First-principles data

Ga3FeO6 (space group R3) / PBE+U (remark: doubtful: it includes the strain energy of another functional's geometry) / excess enthalpy over a mechanical mixture of R-3c Fe2O3 and R-3c Ga2O3: -127.7 meV atom⁻¹
GaFe3O6 (gallium iron oxide) (space group #146) / PBE (remark: doubtful: it includes the strain energy of another functional's geometry) / excess enthalpy over a mechanical mixture of R-3c Fe2O3 and R-3c Ga2O3: 46.21 meV atom⁻¹